Simulation summary

According to r2SCAN+U+rVV10, Br6 Cs1 Mo1 in R-3m, #166 has an atomic volume of 33.1 Å³ per atom. At the r2SCANh level, Al2 O11 Te4 in P2_1/c, #14 shows a net spin moment of 0.00 μB/atom. According to r2SCAN, the (111) surface of L12 ScGa3 in Pm-3m has a workfunction of 4.27 eV. At the HSE06 level, AgCd2GaSe4 in Cm shows a HSE06 Fermi surface complexity factor for electrons of 0.9, a HSE06 conduction-band effective mass in the light-mass direction of 0.10 mₑ, a HSE06 electron effective mass along the heaviest direction of 0.16 mₑ, a min[E_CB2(k) − E_CB1(k)] for k near the CBM (HSE06) of 1.35 eV, an assured electron complexity factor (HSE06) of 0.9 and an assured electron DOS mass m_de calculated with the HSE06 hybrid functional of 0.12 mₑ.